Calculated properties

Task: estimate the BEEF-vdW result for SrGaAs [P3m1].
Answer: compression modulus 36 GPa

Task: estimate the PET-MAD-S 1.6 (machine-learned potential) result for ZnBe4S2Se3 [Imm2].
Answer: compression modulus 80 GPa

Q: What does PET-MAD-S 1.6 (machine-learned potential) give for Cd2Zn5Te7 [R3m]?
A: The compression modulus is 44 GPa.

Task: estimate the PET-MAD-S 1.6+D3(BJ) (machine-learned potential) result for Ca3MgPNI2 [Pm].
Answer: compression modulus 44 GPa

Task: estimate the GGA-PBEsol result for BeHgS2 [R3m].
Answer: compression modulus 70 GPa

Task: estimate the HSE06 hybrid DFT result for MgZn₂Al₃ [Cmmm].
Answer: compression modulus 69 GPa

Task: estimate the GGA-PBEsol result for ordered PbSe₀.₂₅S₀.₇₅ [Pm3̄m].
Answer: compression modulus 58 GPa

Task: estimate the DFT-LDA result for LiHfIrSn [F4̄3m].
Answer: compression modulus 168 GPa

Q: What does MACE-MPA-0 (machine-learned potential) give for Ta₄Mo₅ [P3̄m1]?
A: The compression modulus is 287 GPa.

Q: What does MACE-MPA-0 (machine-learned potential) give for CaZnRuSi2 [I-4m2]?
A: The compression modulus is 109 GPa.

Q: What does GGA-PBEsol give for GaSeS [Pmna] (remark: doubtful: it relaxed to a cell whose proportions differ from the given one's by over 8%)?
A: The compression modulus is 35 GPa.

Task: estimate the GGA-PBEsol result for MnBiSbO₆ [P312] (remark: doubtful).
Answer: compression modulus 167 GPa

Q: What does PET-OMat-S (machine-learned potential) give for Be2Zn4Se2Te3S [Cm]?
A: The compression modulus is 54 GPa.

Q: What does GGA-PBEsol give for La6Al3Zn2Cd [Cmmm]?
A: The compression modulus is 51 GPa.

Task: estimate the GGA-PBEsol result for NbV2MoB4 [Amm2].
Answer: compression modulus 294 GPa

Task: estimate the MACE-MPA-0 (machine-learned potential) result for YHfAu₂Ge₂ [P3̄m1].
Answer: compression modulus 99 GPa